Simulation summary

compound	system	method	remark	C_Q(¹⁷O) [MHz]
a-In–Ga–Zn–O with cation ratio In:Ga:Zn = 5:1:3	O atom (bonded to 2 In and 1 Ga; 3.67 Å from the defect) at an O vacancy holding one H (charge -1; as H on metal; the missing O was bonded to 1 Ga and 2 Zn; nearest metals Zn at 2.0 Å, Zn at 2.0 Å, Ga at 2.1 Å, In at 2.6 Å and Ga at 3.3 Å)	HSE06 on r²SCAN geometries	such values missed their lab check; a learned potential made the glass; metals trap two of the electrons, and in HSE06 such forms are almost never as stable as charge +1	4.85